DFT results

PBE0-D3(BJ)//ωB97X-D3(BJ) predicts that gaseous RuO2(OH)⁻ (singlet, anion of: hydroxodioxoruthenium) has an electronic energy of the triplet relative to the singlet of 0.29 eV. r²SCAN gives the V_{O}–Zr_{Hf} complex in baddeleyite-type hafnium dioxide (O sublattice position coordinated by 3 Hf atoms, mean separation 2.08 Å, total spin magnetization 0 μB (charge state +2), 1 μB (charge state +1)) (remark: this method missed its lab check) a transition level above valence band (+2/+1) of 2.78 eV and a transition level below conduction band (+2/+1) of 1.81 eV. r²SCAN gives a substrate-free layer, 5.01 nm thick, parallel to the (100) plane of Cu (copper) [Fm-3m, No. 225] (28 ML, T = 300 K, I ∥ [011], atomic-sphere projection) a share of the ballistic conductance carried by surface states (over 75% of their weight within 5 Å of the surface) of 2 %. detailed balance with unit sticking on r2SCAN+rVV10//rev-vdW-DF2 predicts that TiF4 adsorbed on Al-terminated Al3Ti(110) (remark: the same calculation in rev-vdW-DF2 missed its lab check on binding energies) has a log10 of the desorption rate constant in s⁻¹ (200 °C) of -10.3, a log10 of the desorption rate constant in s⁻¹ (300 °C) of -5.5 and a log10 of the desorption rate constant in s⁻¹ (400 °C) of -2.1. optB88-vdW//rev-vdW-DF2 predicts that Br* on Mo(321) (remark: the same calculation in rev-vdW-DF2 missed its lab check) has an adsorption energy (negative if bound) of -4.24 eV and a formation energy (against HBr(g) and H2(g)) of -2.61 eV. r2SCAN ΔSCF gives a Ga atom (with a share of the trapped electrons; neighbours O at 1.85, 1.89 and 1.91 Å; nearest metal Ga at 2.57 Å; 1.72 Å from the defect) at an O vacancy (charge 0; the missing O was bonded to 1 In and 2 Ga; nearest metals Ga at 1.5 Å, Ga at 1.7 Å, In at 2.4 Å, In at 3.2 Å and Ga at 3.6 Å) in a-InGaZnO₄ model prepared by cooling at 3 K/ps (remark: not checked against measurements; a learned potential made the glass) a core-level Ga 2p binding-energy shift (relative to its element's mean in the defect-free film) of -0.20 eV. r²SCAN predicts that the Σ5 (001) twist grain boundary in bcc Ta (remark: not checked against measurements) has a work of separation to the crystal's plain, relaxed faces of 4.09 J/m² and a work of cleaving the perfect crystal on the boundary's planes of 5.34 J/m². scalar-relativistic MP2 gives a two-atom system of uncharged Si and P in free space (collision: head-on, energy: CM frame, electronic state: lowest found) (remark: not checked against measurements) a distance of closest approach (at 1000 eV) of 0.4056 Å and a distance of closest approach (at 3000 eV) of 0.2448 Å. PBE0-D3(BJ) predicts that the gas-phase reaction Co(MeCp)(C2H4)2 + H2 → CoH(C2H4)2 + MeCpH (remark: not checked against measurements; a ground state's spin is unsure) has a reaction enthalpy at 298 K of 128.8 kJ/mol and a reaction entropy at 298 K and 1 bar of 107 J/(mol K). PBE0-D3(BJ)/SMD//B3LYP-D4 with no outer waters gives the aqueous equilibrium [WO3(OH)]⁻ + C3H4O4 ⇌ [WO2(C3H2O4)(OH)(H2O)]⁻ (ligand, in any protonation state: malonate) (remark: not checked against measurements, and ωB97M-V/SMD's mean absolute error on binding constants is 8.1 log units) a log10 of the equilibrium constant at 25 °C of 3.3. r2SCAN ΔSCF on r2SCAN+rVV10 geometries gives an N atom (in N2; bonded to N) of reacted N2O (split into N2 (on Ru) and O (on Ru)) on Ru(0001), with a quarter layer of O in hcp hollows (2×2) (coverage 0.99 per nm²) (remark: other products may be lower) a core-level N 1s binding energy (from the Fermi level, calibrated to one measured line) of 398.86 eV. ωB97X-D3(BJ) gives gaseous Zr(NMe2)4 (name: tetrakis(dimethylamido)zirconium (TDMAZ)) a Zr-N distance (center to ligand) of 2.048 Å, a smallest N-Zr-N angle of 109 degrees and a largest N-Zr-N angle of 111 degrees. rev-vdW-DF2 gives CH2NH adsorbed on Si-terminated Mo5Si3(110) a shortest bond from adsorbate C to surface Si of 1.95 Å, a shortest bond from adsorbate N to surface Mo of 2.13 Å, a C-H bond length within the adsorbate of 1.11 Å, a C-N bond length within the adsorbate of 1.47 Å and a N-H bond length within the adsorbate of 1.02 Å. r2SCAN-D4//ωB97X-D3(BJ) gives the gas-phase dissociation Ir(CO)(PMe3) → Ir(CO) + PMe3 (remark: not checked against measurements) a bond dissociation energy at 0 K of 2.41 eV. r²SCAN gives a Ga atom (with a share of the trapped electrons; neighbours O at 1.84, 1.88 and 1.92 Å; nearest metal In at 2.65 Å; 4.57 Å from the defect) at interstitial H (charge -1; as a hydroxyl; nearest metals Ga at 2.4 Å, Zn at 2.5 Å, Zn at 2.5 Å, Zn at 2.7 Å and Ga at 2.7 Å) in amorphous multicomponent oxide with In, Ga and Zn cations in a mole ratio of 1:3:2 (remark: not checked against measurements; a learned potential made the glass; metals trap two of the electrons, and in HSE06 such forms are almost never as stable as charge +1; includes a lasting rearrangement of the glass; without the cell's charged background, about 0.2 eV higher per unit of positive charge; with the core hole its sign may differ) an initial-state Ga 1s binding-energy shift (relative to its element's mean in the defect-free film) of 0.13 eV and an initial-state Ga 1s binding-energy shift (relative to the same atom without the defect) of 0.42 eV. ωB97M-V//r2SCAN+rVV10 predicts that the reaction O-H* + SiH(NMe2)3 → O-SiH(NMe2)2* + HNMe2 (first ligand exchange) on α-cristobalite SiO₂(101) with 4.9 Q3 silanols (single Si-OH) per nm² (surface cell area 1.63 nm²) (remark: not checked against measurements) has an adsorption energy before reaction (negative if bound) of -0.97 eV, a reaction energy (from the separated reactants to the separated products) of -1.16 eV, a reaction energy (from the separated reactants to the separated products, at the best site found) of -1.18 eV, a reaction energy (from the separated reactants to the adsorbed products, before desorption) of -1.52 eV and a desorption energy of the gaseous product of 0.36 eV. LDA gives a 5-layer stack of WS2 in AbA CaC AcA CaC AbA stacking (sites lettered from the bottom, anions in capitals) (remark: not checked against measurements) a lattice constant (fixed at the lone layer's) of 3.131 Å, an electrostatic potential step (vacuum above minus below) of 0.0 mV and an out-of-plane 2D polarization (positive upward) of 0.000 pC/m. ωB97X-D3(BJ) predicts that gaseous AsMe⁺ (doublet, cation of: methylarsenic) has a As-C distance of 1.876 Å. LC-ωPBE-D3(BJ)/SMD//B3LYP-D4 predicts that the aqueous-phase reaction of HF with SiH₂(OH)-SiH₃ (Si cluster model) that breaks the Si-Si bond (associative attack at 1 molar etchant, with 3 more water molecules included explicitly) (remark: this method missed its lab check; the change with temperature is unreliable) has a log10 of the Eyring rate per bond in s⁻¹ (80 °C, 1 mol/L of etchant) of -3.2. HSE06 ΔSCF on r2SCAN geometries gives an O atom (neighbours Zn at 1.91 Å (which has 4 O), In at 2.14 Å (6 O), In at 2.18 Å (5 O), In at 2.25 Å (6 O)) in amorphous multicomponent oxide with In, Ga and Zn cations in a mole ratio of 2:2:1 (non-defective cell, melt-quench realization 1) (remark: not checked against measurements; a learned potential made the glass) a core-level O 1s binding-energy shift (relative to its element's mean in the defect-free film) of -0.51 eV. PW6B95-D3(BJ)//ωB97X-D3(BJ) predicts that the gas-phase reaction CoCp2 + Si(OH)4 → Co(OSi(OH)3)Cp + CpH (second reactant: a molecular model of a silanol, in a model with no Si-H; surface modeled: silica) (remark: not checked against measurements) has a reaction enthalpy at 298 K of 74.0 kJ/mol. r2SCAN+rVV10 predicts that the reaction EtOH → C2H5O* + H* (by C-H scission; EtOH = ethanol) on Pt(111) (clean surface) (1.07 nm² surface unit cell) (remark: not checked against measurements; its electronic state is in doubt) has a reaction energy (from the separated reactants to the adsorbed products, with the surface annealed) of -1.23 eV. HSE06 ΔSCF on r2SCAN geometries gives interstitial Al in α-Al2O3 [R-3c] (charge +1, atom: O with 5 Al at 1.93 to 2.20 Å, 1.9 Å from the defect) (remark: such values missed their lab check) a core-level O 1s binding-energy shift (relative to the perfect crystal) of 0.84 eV. ωB97X-D3(BJ) predicts that the reactant complex of the gas-phase reaction Zr(N(CH3)2)4 + cyclo[NHSiH2NHSiH2] → Zr(cyclo[NSiH2NHSiH2])(N(CH3)2)3 + HN(CH3)2 (singlet; second reactant: a molecular model of a silazane ring of two Si; surface modeled: silicon nitride) has a Zr-N distance (bond that the reaction breaks) of 2.30 Å, a Zr-N Mayer bond order (bond that the reaction breaks) of 0.40, a H-N distance (bond that the reaction breaks) of 1.01 Å, a H-N Mayer bond order (bond that the reaction breaks) of 0.91, a Zr-N distance (bond that the reaction forms) of 2.45 Å and a Zr-N Mayer bond order (bond that the reaction forms) of 0.32.